compound & space group & case & theory & remark & result \\
\hline
Mo & Im-3m & Ag on Mo's site & r²SCAN + defect scattering theory & - & residual resistivity in the dilute limit 6.10 μΩ cm per at.% \\
wurtzite GaN & P6$_3$mc & Mg–vacancy defect pair (MgGa–VN), charge +1, spin 1/2, about Cs symmetry, nucleus: Mg with 3 N at 1.99 to 2.01 Å, part of the defect, 3.44 Å from the atom with the most spin & HSE06 & this charge is never the stable one; the isotropic part lacks core polarization & principal ²⁵Mg hyperfine value (smallest in size) -3.29 MHz; principal ²⁵Mg hyperfine value (middle in size) -3.31 MHz; principal ²⁵Mg hyperfine value (largest in size) -7.47 MHz \\